Simulation summary

We ran transition-state theory on rev-vdW-DF2//r2SCAN+rVV10 (no better than guessing on published processes) on the initial uptake of tetrakis(dimethylamido)zirconium after the inhibitor (dimethylamino)trimethylsilane (100 Pa; a layer with a one-molecule gap in each cell wherever it stays) on bare W(110) versus amorphous SiO2 with 4.1 OH per nm² (precursor at 10 Pa) (remark: this method missed its lab check on sticking probabilities; first steps on ideal surfaces, not a film's selectivity; one patch of a glass that a learned potential made; the slab has a lower form; this approach missed its lab check on selectivity; uptake on SiO2 is rough) and found that its log10[uptake rate on W(110) / uptake rate on SiO2] at 150 °C is 6.7 and its log10[uptake rate on W(110) / uptake rate on SiO2] at 250 °C is 7.2.